Relaxed structures from a DFT study of an As vacancy near the interface of Al2O3 on As-terminated GaAs(001)

They can include metastable forms and reference structures, such as a clean host or a free molecule. Learned potentials proposed many of the starting structures, and made any amorphous part.

A periodic cell (Al56As55Ga48H4O78, charge -1), relaxed in r2SCAN:
241
Lattice="11.3358 0 0 0 11.3358 0 -0.0883 -0.3394 31.3893" pbc="T T T"
As 9.606 3.499 0.067
As 3.611 3.562 0.28
As 1.1 6.564 0.275
As 7.5 7.34 0.333
As 0.85 0.431 0.391
H 0.033 5.506 0.504
As 10.294 10.054 0.572
As 4.827 10.183 0.746
As 6.538 0.618 0.928
Ga 8.546 5.314 1.426
Ga 11.133 2.555 1.663
Ga 2.675 5.306 1.716
Ga 5.352 2.71 1.776
Ga 0.005 8.095 1.829
Ga 5.856 8.215 1.912
Ga 2.728 11.047 1.909
Ga 8.544 10.973 2.106
As 7.041 4.009 3.026
As 9.806 6.711 3.143
As 4.193 6.774 3.086
As 1.284 3.891 3.187
As 4.096 1.197 3.303
As 9.9 1.197 3.328
As 1.408 9.512 3.27
As 7.108 9.579 3.483
Ga 5.621 5.368 4.535
Ga 8.374 2.617 4.623
Ga 11.227 5.331 4.606
Ga 2.687 2.576 4.712
Ga 2.809 8.1 4.672
Ga 11.305 10.995 4.665
Ga 5.576 11.09 4.715
Ga 8.506 8.072 4.751
As 4.195 3.988 6.025
As 1.338 1.09 6.099
As 7.011 1.192 6.088
As 9.801 3.979 6.089
As 1.313 6.723 6.064
As 7.001 6.707 6.089
As 4.186 9.586 6.061
As 9.896 9.576 6.083
Ga 11.227 2.516 7.475
Ga 5.602 2.63 7.53
Ga 2.766 5.348 7.478
Ga 11.231 8.138 7.545
Ga 5.609 8.181 7.494
Ga 2.774 11.002 7.492
Ga 8.445 11.028 7.451
Ga 8.404 5.349 7.589
As 4.197 1.124 8.861
As 9.839 1.1 8.904
As 1.333 3.918 8.882
As 4.182 6.751 8.883
As 1.346 9.57 8.879
As 7.057 9.603 8.869
As 9.732 6.824 9.037
As 6.948 4.045 9.059
Ga 5.622 11.024 10.246
Ga 2.768 2.491 10.299
Ga 8.379 2.497 10.314
Ga 11.267 5.377 10.289
Ga 2.785 8.183 10.279
Ga 11.278 10.975 10.293
Ga 5.573 5.581 10.606
Ga 8.225 8.221 10.613
As 4.36 9.466 11.632
As 1.441 0.971 11.671
As 7.088 1.011 11.747
As 4.185 3.896 11.702
As 9.872 3.897 11.69
As 1.421 6.685 11.711
As 9.898 9.591 11.749
Ga 6.135 7.653 12.131
Ga -0.032 2.381 13.028
Ga 5.677 2.51 13.051
Ga 11.296 8.074 13.064
Ga 2.943 10.889 13.102
Ga 2.856 5.296 13.202
Ga 8.488 10.913 13.263
Ga 8.735 5.022 13.526
As 4.524 6.822 14.269
As 1.386 3.73 14.444
As 6.979 9.324 14.402
As 1.444 9.439 14.428
As 4.314 1.109 14.469
As 9.985 1.04 14.554
As 7.027 3.785 14.71
As 9.974 6.736 14.708
Ga 3.005 8.105 15.744
Ga 5.737 10.969 15.804
Ga 5.493 5.326 15.948
Ga 0.174 10.917 15.884
Ga 2.85 2.432 15.96
Ga -0.036 4.995 15.953
Ga 8.591 2.343 16.127
Ga 8.477 8.255 16.052
As 2.039 6.042 16.934
As 3.757 10.122 17.119
As 9.63 10.097 17.119
As 1.916 0.549 17.376
As 3.768 4.296 17.389
As 7.069 0.898 17.515
As 10.129 3.584 17.539
As 7.049 6.688 17.485
H 5.942 1.958 17.671
H 1.631 6.377 18.355
Al 8.69 5.222 18.58
Al 10.061 9.823 19.389
Al 4.258 10.246 19.467
O 9.739 6.115 19.683
Al 6.41 7.384 19.707
O 10.922 8.318 19.969
O 5.088 8.728 20.023
O 5.311 0.281 20.074
O 8.44 10.128 20.114
Al 7.286 0.122 20.221
O 8.177 4.35 20.155
O 2.251 7.49 20.233
O 2.597 10.302 20.17
O 2.732 1.987 20.254
Al 1.493 0.564 20.384
O 5.481 3.238 20.411
O 5.139 6.25 20.449
Al 1.211 9.071 20.387
O 0.079 10.646 20.401
O 8.261 1.602 20.541
Al 4.448 1.782 20.557
O 0.266 1.957 20.591
O 0.36 4.632 20.611
Al 3.96 7.55 20.702
Al 7.247 3.064 20.8
O 2.847 4.68 20.794
Al 1.554 5.911 20.773
O 7.754 7.744 20.788
Al 1.537 3.265 20.919
Al 9.889 4.756 20.906
Al 9.602 7.419 20.913
Al 4.598 4.689 21.117
Al 9.989 1.657 21.263
Al 7.884 9.245 21.841
O 9.701 3.266 22.053
O 7.21 10.923 22.091
O 9.747 6.051 22.166
O 9.616 8.9 22.151
O 1.081 9.058 22.166
O 1.777 0.616 22.27
O 4.404 1.693 22.334
O 3.778 7.712 22.44
Al 10.945 10.124 22.37
O 10.151 0.404 22.483
O 1.334 6.368 22.497
O 7.012 2.907 22.581
O 4.846 4.523 22.841
O 1.483 3.443 22.875
Al 3.405 0.389 23.012
Al 2.083 7.91 23.012
O 4.14 10.239 22.972
O 6.693 8.53 23.163
Al 4.951 8.808 23.262
Al 5.447 2.611 23.431
Al 8.573 3.063 23.402
Al 1.345 1.797 23.553
Al 7.511 0.225 23.724
Al 1.312 5.058 23.689
Al 9.54 5.936 23.888
O 8.638 1.548 24.216
O 11.21 10.333 24.18
O 6.015 0.938 24.356
O 8.498 4.508 24.36
Al 10.047 0.409 24.517
O 2.742 1.136 24.489
O 8.755 7.39 24.454
O 8.655 10.418 24.549
O -0.033 1.801 24.595
Al 4.604 5.059 24.576
O 11.104 5.373 24.64
O 2.761 5.605 24.579
O 2.063 8.477 24.671
Al 6.747 7.666 24.812
O 4.958 3.323 24.942
O 4.934 8.237 24.935
O 6.29 5.932 25.009
Al 9.118 8.893 25.33
Al 0.782 9.519 25.391
Al 7.504 4.891 25.829
Al 3.492 9.005 25.799
Al 5.614 0.372 25.992
O 4.253 10.599 25.951
Al 2.855 0.552 26.179
O 7.575 8.523 26.26
O 10.728 8.756 26.285
Al -0.022 1.993 26.374
Al 2.734 6.037 26.372
O 1.91 10.353 26.386
O 10.302 0.523 26.499
O 4.153 5.046 26.476
Al 10.824 5.125 26.475
O 8.99 5.628 26.603
Al 4.732 3.393 26.721
O 4.457 1.523 26.831
O 1.701 1.875 26.818
O 6.987 0.068 26.931
O 10.615 3.472 26.944
O 6.558 3.839 26.958
O 1.137 5.62 26.958
O 3.17 7.688 26.962
Al 7.709 8.414 27.99
Al 11.113 8.7 28.106
Al 10.323 0.329 28.273
O 3.765 3.166 28.419
Al 8.831 5.666 28.383
O 7.42 6.748 28.497
Al 6.936 0.143 28.649
Al 1.707 2.366 28.567
O 9.404 8.618 28.619
Al 4.438 1.409 28.745
O 11.191 1.787 28.734
Al 6.811 3.582 28.736
O 10.547 5.523 28.665
O 1.038 7.632 28.672
O 0.191 10.356 28.662
Al 2.958 7.721 28.758
O 8.484 4.03 28.872
Al 1.043 5.751 28.903
O 5.132 -0.229 28.992
O 6.232 1.94 28.987
O 8.797 0.026 29.112
O 2.653 0.903 29.07
Al 10.533 3.549 29.096
O 1.058 3.908 29.145
O 2.908 5.908 29.068
O 7.102 9.548 29.22
O 4.835 7.806 29.289
O 5.663 4.873 29.393
O 2.93 9.442 29.375
Al 3.903 4.501 29.636
Al 1.74 10.76 29.575
Al 6.1 6.586 29.75
Al 4.743 9.562 29.748
Al 8.79 9.74 29.967
H 6.838 0.433 30.86

A periodic cell (Al56As55Ga48H4O78, net moment 1 μB), relaxed in r2SCAN:
241
Lattice="11.3358 0 0 0 11.3358 0 -0.0883 -0.3394 31.3893" pbc="T T T"
As 9.609 3.487 0.069
As 3.616 3.555 0.287
As 1.103 6.555 0.281
As 7.5 7.319 0.346
As 0.85 0.419 0.395
H 0.037 5.497 0.514
As 10.297 10.044 0.577
As 4.829 10.173 0.753
As 6.539 0.608 0.936
Ga 8.549 5.296 1.427
Ga 11.135 2.542 1.66
Ga 2.679 5.298 1.716
Ga 5.355 2.698 1.778
Ga 0.008 8.085 1.83
Ga 5.855 8.2 1.912
Ga 2.728 11.036 1.911
Ga 8.546 10.963 2.105
As 7.045 3.992 3.034
As 9.812 6.698 3.146
As 4.189 6.767 3.094
As 1.29 3.88 3.185
As 4.099 1.186 3.306
As 9.905 1.183 3.329
As 1.406 9.503 3.276
As 7.113 9.562 3.479
Ga 5.623 5.358 4.526
Ga 8.379 2.597 4.621
Ga 11.24 5.321 4.598
Ga 2.688 2.567 4.707
Ga 2.804 8.091 4.675
Ga 8.514 8.06 4.744
Ga 11.306 10.986 4.666
Ga 5.577 11.066 4.697
As 4.196 3.983 6.02
As 1.343 1.08 6.099
As 7.019 1.147 6.076
As 9.818 3.962 6.075
As 1.312 6.716 6.08
As 7.004 6.7 6.081
As 4.183 9.58 6.06
As 9.899 9.561 6.09
Ga 11.238 2.507 7.469
Ga 5.594 2.582 7.476
Ga 2.778 5.343 7.482
Ga 8.425 5.338 7.547
Ga 5.614 8.179 7.471
Ga 2.771 10.993 7.491
Ga 8.454 11.002 7.463
Ga 11.228 8.135 7.558
As 4.192 1.128 8.855
As 9.855 1.082 8.898
As 1.334 3.926 8.879
As 4.203 6.768 8.889
As 1.361 9.555 8.894
As 7.028 9.592 8.888
As 6.998 3.961 8.964
As 9.707 6.805 9.043
Ga 5.618 11.052 10.247
Ga 2.776 2.513 10.288
Ga 8.409 2.479 10.304
Ga 11.265 5.377 10.285
Ga 2.806 8.181 10.306
Ga 11.27 10.954 10.288
Ga 5.654 5.478 10.418
Ga 8.155 8.174 10.604
As 1.414 1.003 11.655
As 7.094 1.029 11.744
As 4.235 3.933 11.68
As 9.865 3.913 11.683
As 1.414 6.699 11.707
As 4.317 9.553 11.655
As 9.857 9.557 11.739
Ga 6.117 8.03 12.549
Ga -0.029 2.422 13.021
Ga 5.698 2.539 13.05
Ga 11.292 8.09 13.067
Ga 2.902 10.966 13.101
Ga 2.871 5.318 13.155
Ga 8.532 10.968 13.239
Ga 8.722 5.057 13.497
As 4.532 6.832 14.265
As 1.408 3.768 14.424
As 1.437 9.477 14.41
As 4.302 1.161 14.455
As 7.053 9.44 14.489
As 10.009 1.072 14.553
As 7.043 3.812 14.701
As 9.974 6.75 14.695
Ga 3.012 8.159 15.715
Ga 5.708 11.056 15.827
Ga -0.023 5.026 15.935
Ga 0.182 10.94 15.892
Ga 2.854 2.476 15.96
Ga 5.534 5.349 15.951
Ga 8.606 2.372 16.119
Ga 8.525 8.244 16.098
As 2.055 6.103 16.884
As 9.634 10.123 17.126
As 3.759 10.157 17.116
As 1.922 0.585 17.371
As 3.777 4.356 17.37
As 7.073 0.95 17.509
As 10.162 3.601 17.52
As 7.07 6.695 17.493
H 5.963 2.028 17.657
H 1.69 6.516 18.288
Al 8.712 5.216 18.585
Al 10.055 9.831 19.404
Al 4.259 10.248 19.477
O 9.748 6.112 19.693
Al 6.408 7.386 19.718
O 10.915 8.322 19.963
O 5.08 8.722 20.014
O 5.322 0.28 20.078
O 8.193 4.336 20.144
O 8.428 10.126 20.112
O 2.244 7.477 20.232
O 2.592 10.299 20.162
Al 7.283 0.116 20.273
O 2.737 1.981 20.259
Al 1.494 0.562 20.408
O 5.486 3.238 20.414
Al 1.205 9.067 20.39
O 0.079 10.648 20.404
O 8.262 1.597 20.549
O 5.141 6.249 20.45
Al 4.453 1.782 20.569
O 0.27 1.955 20.6
O 0.366 4.629 20.616
Al 3.954 7.544 20.705
Al 7.253 3.064 20.807
O 2.853 4.676 20.8
Al 1.558 5.904 20.8
O 7.755 7.74 20.792
Al 1.543 3.261 20.932
Al 9.896 4.755 20.92
Al 9.606 7.418 20.921
Al 4.604 4.689 21.13
Al 9.992 1.655 21.276
Al 7.883 9.231 21.862
O 9.701 3.263 22.06
O 7.216 10.915 22.109
O 9.748 6.05 22.174
O 9.618 8.898 22.152
O 1.08 9.052 22.168
O 1.785 0.612 22.28
O 4.41 1.691 22.342
O 3.775 7.71 22.441
Al 10.947 10.12 22.385
O 10.153 0.399 22.49
O 1.334 6.364 22.514
O 7.017 2.904 22.586
O 4.853 4.522 22.85
O 1.488 3.44 22.883
Al 3.415 0.385 23.024
Al 2.082 7.909 23.023
O 4.152 10.237 22.953
O 6.692 8.52 23.169
Al 4.949 8.802 23.269
Al 5.454 2.607 23.442
Al 8.577 3.059 23.413
Al 1.352 1.794 23.565
Al 7.518 0.22 23.745
Al 1.316 5.053 23.707
Al 9.543 5.932 23.9
O 8.643 1.543 24.226
O 11.218 10.333 24.189
O 6.019 0.935 24.363
O 8.499 4.505 24.367
Al 10.053 0.406 24.534
O 2.748 1.13 24.498
O 8.757 7.389 24.46
O -0.029 1.801 24.604
Al 4.608 5.055 24.588
O 2.767 5.602 24.589
O 8.663 10.411 24.559
O 11.106 5.368 24.652
O 2.067 8.48 24.678
Al 6.747 7.66 24.823
O 4.934 8.233 24.94
O 4.961 3.318 24.95
O 6.292 5.928 25.019
Al 9.12 8.886 25.346
Al 0.786 9.519 25.404
Al 7.505 4.886 25.838
Al 3.495 9 25.811
O 4.256 10.595 25.949
Al 5.617 0.367 26
Al 2.859 0.547 26.189
O 7.575 8.516 26.271
O 10.732 8.751 26.294
Al -0.015 1.991 26.384
Al 2.74 6.032 26.382
O 1.915 10.349 26.401
O 10.309 0.519 26.504
O 4.158 5.04 26.487
Al 10.826 5.123 26.489
O 8.99 5.624 26.61
Al 4.736 3.386 26.73
O 4.46 1.516 26.84
O 1.708 1.873 26.825
O 6.992 0.059 26.935
O 10.617 3.468 26.958
O 6.562 3.831 26.966
O 1.144 5.612 26.965
O 3.174 7.682 26.972
Al 7.71 8.406 28.001
Al 11.117 8.69 28.115
Al 10.329 0.323 28.277
O 3.767 3.157 28.428
Al 8.834 5.661 28.39
O 7.424 6.742 28.51
Al 1.715 2.363 28.574
O 9.407 8.611 28.626
Al 6.94 0.138 28.653
O 11.198 1.78 28.738
Al 6.818 3.573 28.742
O 10.552 5.521 28.663
O 1.043 7.625 28.682
O 0.193 10.348 28.671
Al 4.442 1.401 28.752
Al 2.962 7.713 28.767
O 8.49 4.023 28.88
Al 1.049 5.744 28.906
O 5.136 -0.237 28.999
O 6.237 1.931 28.995
O 8.803 0.024 29.116
O 2.657 0.897 29.079
Al 10.536 3.542 29.088
O 2.912 5.902 29.079
O 1.061 3.902 29.153
O 7.109 9.543 29.232
O 4.84 7.799 29.299
O 5.667 4.863 29.401
O 2.935 9.435 29.384
Al 3.908 4.494 29.641
Al 1.744 10.753 29.575
Al 6.102 6.575 29.757
Al 4.748 9.555 29.753
Al 8.8 9.741 29.966
H 6.835 0.427 30.868

A periodic cell (Al56As55Ga48H4O78, charge +1), relaxed in r2SCAN:
241
Lattice="11.3358 0 0 0 11.3358 0 -0.0883 -0.3394 31.3893" pbc="T T T"
As 9.623 3.476 0.057
As 3.633 3.538 0.277
As 1.115 6.537 0.273
As 7.525 7.31 0.337
As 0.862 0.406 0.384
H 0.052 5.479 0.517
As 10.315 10.028 0.561
As 4.845 10.165 0.744
As 6.556 0.598 0.925
Ga 8.573 5.285 1.412
Ga 11.157 2.529 1.634
Ga 2.701 5.285 1.696
Ga 5.376 2.69 1.759
Ga 0.026 8.075 1.813
Ga 5.879 8.195 1.895
Ga 2.747 11.03 1.895
Ga 8.565 10.947 2.083
As 7.068 3.978 3.019
As 9.838 6.687 3.136
As 4.218 6.756 3.067
As 1.317 3.866 3.16
As 4.117 1.185 3.288
As 9.927 1.166 3.3
As 1.423 9.495 3.255
As 7.13 9.558 3.467
Ga 5.65 5.351 4.499
Ga 8.405 2.57 4.586
Ga 11.281 5.309 4.568
Ga 2.837 8.086 4.63
Ga -0.009 10.981 4.638
Ga 2.708 2.562 4.688
Ga 8.533 8.051 4.718
Ga 5.596 11.073 4.671
As 9.867 3.921 6.019
As 4.224 3.976 5.999
As 1.378 6.7 6.044
As 4.183 9.599 6.021
As 1.364 1.071 6.081
As 7.042 1.139 6.065
As 7.019 6.697 6.055
As 9.92 9.556 6.059
Ga 8.475 5.295 7.445
Ga 5.608 8.203 7.407
Ga 8.47 10.98 7.444
Ga 11.267 2.487 7.454
Ga 5.616 2.581 7.452
Ga 2.832 5.337 7.475
Ga 11.303 8.139 7.47
Ga 2.788 11.001 7.48
As 4.233 1.119 8.85
As 9.86 1.069 8.881
As 1.377 3.913 8.858
As 7.051 3.967 8.905
As 9.823 6.743 8.88
As 4.258 6.792 8.877
As 7.037 9.549 8.86
As 1.373 9.552 8.878
Ga 11.293 5.354 10.241
Ga 5.685 11.053 10.231
Ga 8.426 2.487 10.271
Ga 2.866 2.571 10.275
Ga 5.988 5.728 10.31
Ga 8.087 7.818 10.326
Ga 2.789 8.143 10.275
Ga 11.21 10.89 10.274
As 1.376 1.044 11.6
As 4.386 4.114 11.596
As 9.694 9.404 11.643
As 4.202 9.66 11.61
As 7.081 1.073 11.732
As 9.853 3.938 11.658
As 1.379 6.715 11.693
Ga 11.275 2.434 12.987
Ga 5.666 2.605 13.018
Ga 11.228 8.108 13.037
Ga 2.832 5.296 13.074
Ga 8.517 10.961 13.136
Ga 2.792 11.051 13.106
Ga 5.475 8.473 13.241
Ga 8.691 5.084 13.459
As 4.254 1.222 14.42
As 1.384 3.779 14.383
As 1.364 9.501 14.404
As 9.963 1.069 14.494
As 4.306 6.781 14.459
As 7.088 9.576 14.621
As 7.005 3.86 14.677
As 9.937 6.766 14.676
Ga 5.651 -0.149 15.866
Ga 2.802 2.504 15.95
Ga 11.272 5.026 15.891
Ga 2.836 8.207 15.863
Ga 0.123 10.976 15.879
Ga 5.521 5.337 16.038
Ga 8.568 2.397 16.061
Ga 8.539 8.218 16.165
As 1.948 6.092 16.96
As 3.714 10.22 17.125
As 9.593 10.151 17.14
As 1.862 0.626 17.361
As 3.709 4.357 17.403
As 7.038 1.051 17.507
As 10.154 3.578 17.468
As 7.07 6.677 17.517
H 5.957 2.159 17.644
H 1.479 6.375 18.367
Al 8.724 5.184 18.589
Al 10.031 9.838 19.423
Al 4.246 10.252 19.493
O 9.749 6.094 19.691
Al 6.394 7.384 19.736
O 10.894 8.322 19.948
O 5.062 8.716 20
O 5.327 0.276 20.089
O 8.204 4.308 20.135
O 8.396 10.12 20.115
O 2.231 7.471 20.227
O 2.574 10.298 20.155
O 2.732 1.967 20.262
Al 7.264 0.103 20.351
Al 1.481 0.555 20.432
O 5.482 3.237 20.419
Al 1.187 9.059 20.389
O 0.066 10.644 20.404
O 5.129 6.246 20.451
O 8.25 1.582 20.564
Al 4.448 1.782 20.581
O 0.262 1.948 20.609
O 0.362 4.615 20.619
Al 3.938 7.54 20.706
Al 7.249 3.056 20.817
O 2.85 4.667 20.805
Al 1.554 5.893 20.802
O 7.751 7.728 20.795
Al 1.54 3.251 20.946
Al 9.897 4.743 20.934
Al 9.601 7.406 20.918
Al 4.599 4.686 21.143
Al 9.987 1.645 21.292
Al 7.875 9.206 21.887
O 9.695 3.254 22.07
O 9.614 8.888 22.147
O 7.214 10.895 22.143
O 9.742 6.043 22.175
O 1.068 9.04 22.165
O 1.782 0.603 22.29
O 4.406 1.689 22.349
O 3.763 7.706 22.44
Al 10.939 10.109 22.401
O 10.146 0.386 22.498
O 1.328 6.354 22.515
O 7.014 2.897 22.594
O 1.487 3.43 22.889
O 4.855 4.522 22.857
O 4.168 10.235 22.916
Al 3.417 0.376 23.031
Al 2.072 7.9 23.028
O 6.681 8.498 23.169
Al 4.94 8.794 23.272
Al 8.573 3.05 23.427
Al 5.453 2.597 23.453
Al 1.353 1.786 23.58
Al 1.314 5.045 23.713
Al 7.519 0.209 23.776
Al 9.539 5.926 23.904
O 8.644 1.534 24.239
O 11.22 10.326 24.197
O 6.015 0.93 24.371
O 8.495 4.5 24.371
O 2.75 1.118 24.503
O 8.754 7.384 24.459
Al 10.056 0.398 24.552
O -0.03 1.794 24.614
Al 4.606 5.049 24.596
O 2.765 5.6 24.591
O 8.666 10.397 24.571
O 11.103 5.361 24.652
O 2.066 8.48 24.678
Al 6.739 7.651 24.83
O 4.927 8.228 24.942
O 4.951 3.31 24.954
O 6.288 5.92 25.026
Al 9.118 8.871 25.359
Al 0.785 9.511 25.415
Al 7.503 4.88 25.844
Al 3.49 8.993 25.82
O 4.254 10.587 25.942
Al 5.614 0.359 26.007
Al 2.86 0.539 26.196
O 7.569 8.504 26.275
O 10.732 8.738 26.299
Al -0.014 1.983 26.398
Al 2.739 6.024 26.387
O 1.918 10.339 26.412
O 10.31 0.506 26.506
O 4.156 5.032 26.491
Al 10.825 5.118 26.491
O 8.99 5.619 26.611
Al 4.733 3.377 26.733
O 4.461 1.506 26.844
O 1.712 1.868 26.823
O 6.996 0.048 26.931
O 10.614 3.463 26.964
O 6.56 3.82 26.966
O 1.142 5.605 26.965
O 3.174 7.674 26.976
Al 7.707 8.393 28.004
Al 11.117 8.675 28.12
Al 10.332 0.309 28.279
O 3.76 3.147 28.428
Al 8.836 5.652 28.392
O 7.424 6.728 28.51
Al 6.944 0.13 28.649
Al 1.73 2.359 28.571
O 9.405 8.598 28.626
O 11.204 1.768 28.726
Al 6.821 3.562 28.741
O 10.554 5.512 28.663
O 1.045 7.614 28.688
O 0.194 10.334 28.671
Al 4.446 1.39 28.755
Al 2.965 7.702 28.771
O 8.492 4.013 28.879
Al 1.05 5.733 28.905
O 5.142 -0.247 28.993
O 6.24 1.922 28.995
O 8.804 0.012 29.117
O 2.662 0.885 29.075
Al 10.541 3.531 29.07
O 2.915 5.891 29.077
O 1.064 3.892 29.15
O 7.107 9.531 29.236
O 4.845 7.784 29.304
O 5.67 4.851 29.403
O 2.945 9.424 29.382
Al 3.911 4.486 29.636
Al 1.751 10.74 29.562
Al 4.76 9.542 29.745
Al 6.106 6.561 29.758
Al 8.801 9.728 29.963
H 6.844 0.423 30.858

A periodic cell (Al56As55Ga48H4O78, charge +1), relaxed in r2SCAN:
241
Lattice="11.3358 0 0 0 11.3358 0 -0.0883 -0.3394 31.3893" pbc="T T T"
As 9.604 3.478 0.061
As 3.607 3.546 0.288
As 1.097 6.548 0.279
As 7.495 7.305 0.345
As 0.843 0.409 0.391
H 0.03 5.492 0.514
As 10.292 10.037 0.576
As 4.823 10.164 0.75
As 6.531 0.601 0.934
Ga 8.544 5.285 1.411
Ga 11.13 2.529 1.644
Ga 2.671 5.289 1.707
Ga 5.347 2.689 1.767
Ga 0.005 8.078 1.823
Ga 5.85 8.189 1.9
Ga 2.722 11.026 1.902
Ga 8.539 10.958 2.096
As 7.039 3.981 3.025
As 9.806 6.69 3.136
As 4.179 6.761 3.086
As 1.281 3.869 3.173
As 4.09 1.177 3.297
As 9.9 1.176 3.323
As 1.399 9.498 3.273
As 7.107 9.551 3.466
Ga 5.614 5.349 4.5
Ga 8.373 2.59 4.604
Ga 11.231 5.309 4.575
Ga 2.673 2.553 4.687
Ga 2.799 8.085 4.662
Ga 8.518 8.06 4.726
Ga 5.565 11.047 4.671
Ga 11.298 10.979 4.655
As 7.02 1.115 6.048
As 4.185 3.975 5.997
As 1.334 1.071 6.092
As 9.815 3.954 6.062
As 1.29 6.718 6.062
As 6.999 6.697 6.053
As 4.175 9.575 6.054
As 9.895 9.556 6.088
Ga 5.569 2.526 7.405
Ga 2.739 5.326 7.434
Ga 5.648 8.196 7.436
Ga 11.231 2.498 7.454
Ga 8.445 5.371 7.503
Ga 2.758 10.983 7.48
Ga 8.449 10.989 7.463
Ga 11.218 8.132 7.558
As 4.182 1.119 8.841
As 4.16 6.813 8.832
As 9.852 1.076 8.892
As 1.319 3.925 8.867
As 7.056 3.88 8.865
As 1.361 9.545 8.898
As 7.029 9.582 8.903
As 9.691 6.811 9.048
Ga 5.351 5.105 9.998
Ga 5.612 11.054 10.235
Ga 2.738 2.484 10.261
Ga 8.429 2.453 10.331
Ga 11.253 5.377 10.27
Ga 2.791 8.192 10.346
Ga 11.25 10.936 10.281
Ga 8.104 8.138 10.639
As 1.386 1.004 11.654
As 7.091 1.019 11.743
As 4.203 3.901 11.706
As 9.856 3.934 11.682
As 1.392 6.704 11.705
As 9.827 9.54 11.736
As 4.306 9.586 11.667
Ga 6.102 8.161 12.677
Ga -0.03 2.449 13.019
Ga 5.734 2.537 13.061
Ga 11.285 8.108 13.075
Ga 2.887 10.998 13.103
Ga 2.861 5.365 13.156
Ga 8.553 10.987 13.244
Ga 8.734 5.094 13.502
As 4.539 6.854 14.267
As 4.294 1.191 14.446
As 1.418 3.792 14.413
As 1.434 9.498 14.405
As 7.079 9.504 14.545
As 10.021 1.094 14.55
As 7.052 3.847 14.689
As 9.982 6.775 14.707
Ga 3.017 8.192 15.714
Ga 5.703 11.115 15.844
Ga -0.01 5.05 15.935
Ga 0.185 10.958 15.898
Ga 2.854 2.503 15.962
Ga 5.545 5.371 15.957
Ga 8.613 2.397 16.11
Ga 8.541 8.258 16.135
As 2.066 6.135 16.871
As 3.766 10.184 17.113
As 9.634 10.156 17.136
As 1.928 0.608 17.363
As 3.781 4.384 17.364
As 7.069 1.008 17.501
As 10.18 3.612 17.505
As 7.079 6.701 17.497
H 5.971 2.099 17.631
H 1.709 6.565 18.269
Al 8.72 5.211 18.588
Al 10.046 9.838 19.418
Al 4.257 10.248 19.485
O 9.75 6.108 19.695
Al 6.402 7.386 19.726
O 10.905 8.325 19.956
O 5.071 8.717 20.008
O 5.329 0.278 20.08
O 8.199 4.324 20.134
O 8.413 10.124 20.111
O 2.235 7.469 20.229
O 2.586 10.297 20.153
Al 7.275 0.109 20.319
O 2.736 1.973 20.26
Al 1.491 0.558 20.427
O 5.484 3.237 20.414
O 5.137 6.246 20.448
Al 1.197 9.063 20.39
O 0.077 10.647 20.405
O 8.257 1.59 20.556
Al 4.453 1.781 20.575
O 0.268 1.951 20.604
O 0.365 4.623 20.617
Al 3.946 7.539 20.705
Al 7.252 3.062 20.81
O 2.852 4.671 20.799
Al 1.556 5.897 20.809
O 7.753 7.735 20.793
Al 1.542 3.256 20.938
Al 9.897 4.75 20.927
Al 9.605 7.415 20.922
Al 4.602 4.686 21.135
Al 9.991 1.651 21.284
Al 7.877 9.216 21.878
O 9.698 3.26 22.063
O 7.215 10.904 22.127
O 9.745 6.047 22.175
O 9.616 8.894 22.15
O 1.076 9.046 22.167
O 1.786 0.607 22.286
O 4.409 1.689 22.345
O 3.768 7.705 22.439
Al 10.944 10.114 22.395
O 10.151 0.393 22.494
O 1.33 6.359 22.519
O 7.015 2.902 22.587
O 1.488 3.435 22.885
O 4.853 4.52 22.853
O 4.161 10.234 22.933
Al 3.419 0.38 23.03
Al 2.077 7.905 23.027
O 6.686 8.507 23.17
Al 4.944 8.796 23.27
Al 5.453 2.604 23.446
Al 8.574 3.054 23.418
Al 1.353 1.79 23.572
Al 1.313 5.047 23.712
Al 7.517 0.214 23.762
Al 9.538 5.928 23.902
O 8.643 1.539 24.231
O 11.219 10.33 24.194
O 6.015 0.931 24.367
O 8.495 4.501 24.369
Al 10.054 0.402 24.541
O 2.748 1.123 24.502
O 8.753 7.385 24.461
O -0.03 1.798 24.608
Al 4.605 5.051 24.592
O 2.764 5.599 24.591
O 8.664 10.403 24.566
O 11.101 5.361 24.652
O 2.066 8.481 24.68
Al 6.743 7.653 24.827
O 4.929 8.228 24.941
O 4.954 3.313 24.952
O 6.287 5.921 25.024
Al 9.116 8.877 25.353
Al 0.784 9.515 25.411
Al 7.501 4.879 25.841
Al 3.493 8.992 25.816
O 4.251 10.589 25.946
Al 5.611 0.361 26.002
Al 2.855 0.541 26.192
O 7.57 8.508 26.275
O 10.729 8.744 26.297
Al -0.015 1.987 26.389
Al 2.736 6.025 26.384
O 1.911 10.344 26.413
O 10.308 0.514 26.504
O 4.152 5.032 26.493
Al 10.821 5.118 26.488
O 8.986 5.617 26.612
Al 4.731 3.378 26.73
O 4.458 1.509 26.844
O 1.708 1.869 26.826
O 6.989 0.051 26.933
O 10.615 3.464 26.966
O 6.557 3.822 26.967
O 1.139 5.607 26.965
O 3.171 7.675 26.976
Al 7.705 8.397 28.004
Al 11.113 8.681 28.115
Al 10.327 0.318 28.276
O 3.753 3.146 28.433
Al 8.831 5.652 28.391
O 7.421 6.733 28.514
Al 6.938 0.131 28.65
Al 1.725 2.362 28.574
O 9.403 8.602 28.628
O 11.199 1.772 28.738
Al 6.815 3.563 28.742
O 10.548 5.513 28.667
O 1.039 7.617 28.686
O 0.186 10.339 28.675
Al 4.439 1.39 28.752
Al 2.957 7.705 28.77
O 8.487 4.014 28.882
Al 1.044 5.736 28.901
O 5.135 -0.247 28.998
O 6.233 1.923 28.999
O 8.8 0.02 29.116
O 2.656 0.888 29.082
Al 10.537 3.534 29.072
O 2.907 5.895 29.084
O 1.059 3.896 29.154
O 7.108 9.536 29.238
O 4.838 7.79 29.302
O 5.661 4.851 29.403
O 2.933 9.427 29.386
Al 3.901 4.487 29.639
Al 1.741 10.745 29.565
Al 4.746 9.546 29.748
Al 6.096 6.563 29.754
Al 8.801 9.738 29.958
H 6.824 0.425 30.868
